compound, symmetry, system, theory, result
AlCuNiZn(1 1 0) surface, F-43m, 8.2 Å thick, vdW-DF3-opt1, electron work function 4.88 eV
As2SSe3Sn6, P-1, "neutral vacancy on the arsenic sublattice, supercell of 36 atoms", r2SCAN meta-GGA, average displacement of first-nearest-neighbor atoms away from the defect site -0.006 Å; largest displacement of a host atom 0.374 Å